{"compound": "aluminum vacancy near the interface of (0001)-oriented Al0.25Ga0.75N with Al2O3", "system": "3.4 Å into Al0.25Ga0.75N from interface 1, Ga-polarity (0001) face of Al0.25Ga0.75N touching Al2O3, 4 bonds to N", "method": "r2SCAN", "remark": "one site in one model; the defect moves or rebonds away from this site; a broken-symmetry spin state; the same calculation in HSE06 missed its lab check", "+3/+1 trap level above the Al0.25Ga0.75N valence band edge [eV]": 0.17}
{"compound": "OH⁻ attack on the Si-Si bond of SiH2(NH2)-SiH3 in water (cluster model of silicon-rich silicon nitride)", "system": "plus 3 explicit H2O, etchant conc. 1 M, proceeding associatively", "method": "PBE0-D3(BJ)/SMD//B3LYP-D4", "remark": "this method missed its lab check", "Gibbs free energy of association of the separated reactants into the reactant complex at 25 °C [kJ mol⁻¹]": 26.0, "free energy of TS1 (Si–O formation with H transfer) relative to the isolated reactants at 25 °C [kJ mol⁻¹]": 38.1, "ΔG of the first intermediate (adduct) vs. separated reactants at 25 °C [kJ mol⁻¹]": 18.5, "Gibbs free energy of TS2 (Si–Si bond cleavage) relative to the separated reactants at 25 °C [kJ mol⁻¹]": 32.8, "Gibbs free energy of the second intermediate (bond cleaved, new group on the central atom) relative to the separated reactants at 25 °C [kJ mol⁻¹]": 3.0, "Gibbs free energy change at 25 °C from the isolated reactants to the third transition state (transfer of hydrogen) [kJ mol⁻¹]": 5.5}
{"compound": "ordered Hf0.5Zr0.5O2", "space_group": "Pc", "system": "H(i)-W(Hf) pair, polar orthorhombic phase, Hf and Zr in alternate (001) planes, charge +1, spin 1, about C1 symmetry, nucleus: Zr with 7 O at 2.03 to 2.27 Å, 3.37 Å from the atom with the most spin", "method": "r²SCAN on HSE06 geometries", "remark": "hardly checked against measurements for such a metal; the isotropic part lacks core polarization; in a test radical the isotropic part was over 25% off the all-electron value", "anisotropic component (A∥ − A_iso)/2 of the ⁹¹Zr hyperfine tensor [MHz]": -0.29}
{"compound": "columbium", "space_group": "Im-3m", "system": "Co solute substituting for Nb at the screw dislocation with Burgers vector 1/2⟨111⟩, Burgers vector b = 1/2⟨111⟩, ξ = ⟨111⟩, linear defect density of 1 per 8.5 Å", "method": "PBEsol", "remark": "the same calculation in r2SCAN missed its lab check in other metals; only the best place tried, as it's hardly bound or is repelled", "defect–dislocation interaction energy, with attraction counted as positive [eV]": -0.04}
{"compound": "hydroxylated hexagonal La2O3(0001) (10.0 OH/nm²)", "system": "surface O atom (bonded to 3 La, and to Ti of the adsorbate; 1.0 Å below the adsorbate-free surface's top heavy atom) beside the adsorbed product of the step O-H* + TiCl4 → O-TiCl3* + HCl, adsorbed at a surface density of 0.83 × 10¹⁴ per cm²", "method": "r²SCAN ΔSCF on r²SCAN+rVV10 geometries", "remark": "its lab check passed, but had no case like this; one of several forms of this termination; the surface is metastable, as it has a lower form; the substrate's O line converged slowly; the product may have lower forms; a little less sure, as it converged slowly", "O 1s binding energy shift relative to the substrate peak [eV]": 1.44, "final-state contribution to the O 1s core-level shift relative to the substrate peak [eV]": 0.12}
{"compound": "non-crystalline Al2O3 layer over a non-crystalline InGaZnO4 underlayer", "system": "Al atom (bonded to 4 O at 1.70 to 1.79 Å; 2.1 Å from the defect's centre; 0.2 Å into the amorphous InGaZnO4 from the interface) at an O vacancy (charge +2; 0.2 Å into the amorphous InGaZnO4 from the interface) in a stack", "method": "HSE06", "remark": "one small model of the interface; includes a wider rearrangement of the stack", "ground-state Al partial charge from intrinsic atomic orbitals [e]": 1.28}
{"compound": "amorphous In-Ga-Zn-O (In:Ga:Zn = 2:1:2)", "system": "O atom (bonded to 2 In, 1 Ga and 1 Zn; 2.75 Å from the defect) at an O vacancy holding one H (charge +1; as H on metal; the missing O was bonded to 1 In, 1 Ga and 1 Zn; nearest metals Ga at 1.7 Å, In at 2.3 Å, Zn at 2.4 Å, In at 3.3 Å and Zn at 3.3 Å)", "method": "HSE06 on r²SCAN geometries", "remark": "such values missed their lab check; a learned potential made the glass", "NQCC C_Q for ¹⁷O [MHz]": 4.70}
{"compound": "reconstructed a-SiO2 surface with F", "system": "one impact of a neutral 25 eV Ar atom, at normal incidence onto a 0 K slab, aimed 0.1 Å from the highest Si, flight line 0.89 Å from F (0.8 Å above the top) and 0.10 Å from Si (0.4 Å below the top), depth below the top host atom, heights above it negative", "method": "r²SCAN molecular dynamics", "remark": "one trajectory, not a mean; a learned potential made the glass", "instantaneous depth of the bombarding particle 1.2 fs into the trajectory [Å]": -3.96, "instantaneous depth of the bombarding particle 7.1 fs into the trajectory [Å]": -3.31, "instantaneous depth of the bombarding particle 13.1 fs into the trajectory [Å]": -2.67, "instantaneous depth of the bombarding particle 19.5 fs into the trajectory [Å]": -2.03, "instantaneous depth of the bombarding particle 21 fs into the trajectory [Å]": -1.91, "instantaneous depth of the bombarding particle 28.3 fs into the trajectory [Å]": -1.42}
{"compound": "amorphous In-Ga-Zn-O (In:Ga:Zn = 3:1:2)", "system": "In atom (bonded to 6 O; 3.92 Å from the defect) (the lower in coupling of 2 such) at interstitial H (charge -1; as H on metal; nearest metals Zn at 1.7 Å, In at 1.9 Å, In at 2.2 Å, In at 2.8 Å and In at 3.2 Å)", "method": "r2SCAN", "remark": "such values missed their lab check, which had only other elements; a learned potential made the glass; usually not the lowest form at this charge", "¹¹⁵In NQCC (C_Q) [MHz]": -294, "electric field gradient asymmetry parameter": 0.73}
{"compound": "reaction TaCp(CO)4* + H* → Ta(CO)4* + CpH* on N-terminated ε-TaN(10-11)", "method": "optB88-vdW//rev-vdW-DF2", "remark": "this method puts whole depositions too far uphill", "reaction energy for separately adsorbed reactants and products [eV]": -1.23}
{"compound": "gaseous SeCl2", "system": "name: selenium dichloride", "method": "binary-encounter-Bethe (BEB) theory on Hartree-Fock orbitals with an ωB97M-V threshold", "remark": "this method missed its lab check", "σ_max (total electron-impact ionization) [Å²]": 10.1}
{"compound": "reaction Ru(CH2CHCHCH2)(PhEt)* → Ru(CH2CHCHCH2)* + PhEt* on Ru(0001) precovered with 7.5 H per nm²", "system": "1.59 nm² cell, PhEt: ethylbenzene", "method": "optB88-vdW//rev-vdW-DF2", "remark": "the same calculation in rev-vdW-DF2 missed its lab check on clean surfaces' barriers", "apparent activation energy relative to the gas-phase reactant [eV]": -3.10, "TS energy shift, covered minus clean surface, gas-referenced [eV]": 0.05}
{"compound": "Ga2O3 glass", "system": "reaction Ga-O + HF → Ga-F + H-O of one molecule with one Ga-O bond, single reaction site picked for a low TS: breaking bond 1.84 Å, first shell of attacked Ga 4 O, first shell of leaving O 3 Ga, angles to the bond at leaving atom 94° and 118°", "method": "rev-vdW-DF2 on r²SCAN+rVV10 geometries", "remark": "not checked against measurements; a learned potential made the glass; the search is unsure in glasses with a metal", "energy of the pre-reaction complex relative to the gas-phase molecule and the bare glass [eV]": -0.30}
{"compound": "gallium monoarsenide", "system": "Si(Ga)-O(As) pair, charge -1, spin 1/2, about Cs symmetry, nucleus: Ga with 4 As at 2.44 to 2.46 Å, 4.37 Å from the atom with the most spin, mean of 2 alike", "method": "HSE06", "remark": "this charge is never the stable one", "site spin magnetisation (Voronoi-cell integration) [electrons]": 0.013, "l = 0 projected spin population in the atom's PAW sphere [electrons]": 0.005, "p-orbital spin population in the atom's PAW sphere [electrons]": 0.004, "d-orbital spin population in the atom's PAW sphere [electrons]": 0.002}
{"compound": "a single Ni adatom on Au(100)", "method": "PBEsol", "remark": "the same calculation in r2SCAN+rVV10 missed its lab check on barriers", "activation energy for adatom hopping along the easiest direction [eV]": 1.172, "Ea for exchange with a surface atom [eV]": 0.250}
{"compound": "hydroxyl-covered monoclinic ZrO2(-111) with a bridging OH density of 4.5 × 10¹⁴ cm⁻²", "system": "C atom (bonded to 3 H and Al; C-Al 1.99 Å) of intact adsorbed AlMe2Cl, adsorbed at a surface density of 0.75 × 10¹⁴ per cm²", "method": "PBEsol ΔSCF on r²SCAN+rVV10 geometries", "remark": "not checked against measurements; partly dissociated, with a bond stretched by over 18%; a bond of the surface opens", "shift in C 1s binding energy from that of C bonded to 3 H and Al in gas-phase dimethylaluminum chloride (DMAC) [eV]": -1.89}